At the MACE-MPA-0+D3(BJ) (machine-learned potential) level, Bi4Sb2Se3 in P-3m1 shows an E_form of -0.20 eV per atom.
According to r²SCAN, Ba1 Cu1 Sc1 Se1 Te2 in Cmc2₁, no. 36 has an E_form of -1.48 eV per atom.
At the r²SCAN level, calcium titanium nitride (CaTiN₂) in I4₁/amd, no. 141 shows an E_form of -1.46 eV per atom.
According to PET-MAD-S 1.6 (machine-learned potential), mercury zinc antimonide (Hg₂ZnSb₂) in P3m1, no. 156 has an E_form of 0.14 eV per atom.
According to GGA-PBEsol, Hf2ZrMoN2 in Amm2 has an E_form of -1.12 eV per atom.
According to AM05, iron nickel boride (FeNi₇B₄) in Cmm2, no. 35 (remark: doubtful: it includes the strain energy of another functional's geometry) has an E_form of -0.36 eV per atom.
According to r2SCAN+D3(BJ), As1 P2 Se2 in C2/m, no. 12 has an E_form of 0.05 eV per atom.
According to SCAN+rVV10, cesium palladium fluoride (Cs₂PdF₆) in Fm-3m, no. 225 has an E_form of -2.42 eV per atom.
According to GGA-PBEsol, ordered CaAgBiSe₁.₅S₁.₅ in Pm, no. 6 has an E_form of -0.84 eV per atom.
According to optPBE-vdW, V5Ir4Pd in P4/mmm has an E_form of -0.46 eV per atom.
According to MS0, RuCo4Ir3 in Pmmm (remark: doubtful: it includes the strain energy of another functional's geometry) has an E_form of 0.03 eV per atom.
At the r²SCAN level, GeSn3TeSe3 in Imma (Imma order with 42% unlike pairs) shows an E_form of -0.27 eV per atom.
According to HSE, silver copper indium telluride (AgCuInTe₃) in Cm, no. 8 (remark: doubtful: it includes the strain energy of another functional's geometry) has an E_form of -0.27 eV per atom.
According to r2SCAN+rVV10, Ag2 Mn1 Sb2 Se6 in C2/m, no. 12 has an E_form of -0.34 eV per atom.
At the GGA-PBEsol level, barium iridium zinc oxide (Ba₂IrZnO₆) in Fm-3m, no. 225 shows an E_form of -1.87 eV per atom.
At the optB88-vdW level, Ta3Cr2 in I4/mmm (remark: doubtful: it includes the strain energy of another functional's geometry) shows an E_form of -0.02 eV per atom.